1. LiScGe$_2$O$_6$ [R3, no. 146]: r2SCAN net magnetization 0.00 μB per atom
2. Rb$_2$Li$_3$GaO$_4$ [Ibam, no. 72]: r2SCAN net magnetization 0.00 μB per atom
3. KPO$_3$ [R3m, no. 160]: r2SCAN net magnetization 0.00 μB per atom
4. LaMgCu [P$\bar{6}$2m, no. 189]: PBE net magnetization 0.00 μB per atom
5. Tl$_2$NiVF$_6$ [I4/mmm, no. 139]: PBE net magnetization 0.00 μB per atom
6. MnAg$_4$ [P$\bar{3}$m1, no. 164]: r2SCAN net magnetization 0.00 μB per atom
7. V$_4$FeGe$_3$ [P$\bar{3}$1m, no. 162]: PBEsol net magnetization 0.00 μB per atom
8. Nb3GeN [Cmcm]: r2SCAN net magnetization 0.00 μB per atom
9. Bi$_4$Si$_3$O$_{12}$ [I$\bar{4}$3m, no. 217]: r2SCAN net magnetization 0.00 μB per atom
10. MnCoIrSi [P2$_1$/m, no. 11]: r2SCAN net magnetization 1.25 μB per atom
11. Ba$_2$Sb [I422, no. 97]: r2SCAN net magnetization 0.27 μB per atom
12. Cu$_2$MoSe$_4$ [I$\bar{4}$2m, no. 121]: r2SCAN+rVV10 net magnetization 0.00 μB per atom
13. Rb2NaCrF5 [P4/mmm]: r2SCAN+U net magnetization 0.00 μB per atom
14. NaMo$_2$O$_4$ [C2/m, no. 12]: r2SCAN net magnetization 0.00 μB per atom
15. PbAs$_2$S$_{12}$ [P1, no. 1]: PBE net magnetization 0.00 μB per atom
16. NaLiO [P2$_1$3, no. 198]: r2SCAN net magnetization 0.00 μB per atom
17. NbMnSi [Pnma, no. 62]: r2SCAN net magnetization 0.71 μB per atom
18. CrTiN$_2$ [P4/mmm, no. 123]: PBE net magnetization 0.00 μB per atom
19. Nd$_2$Ge$_2$O$_7$ [C2/m, no. 12]: r2SCAN (remark: 4f moments left out) net magnetization 0.00 μB per atom
20. LaTeF [P4/nmm, no. 129]: r2SCAN+rVV10 net magnetization 0.00 μB per atom
21. Tb3ONSe2 [C2/m]: r2SCANh (remark: 4f moments left out) net magnetization 0.00 μB per atom
22. Si [C2/m]: r2SCAN net magnetization 0.00 μB per atom
23. BeO [Cmc2$_1$, no. 36]: r2SCAN net magnetization 0.00 μB per atom
24. Mo$_3$SeBr$_7$ [P3m1, no. 156]: r2SCAN+U+rVV10 net magnetization 0.00 μB per atom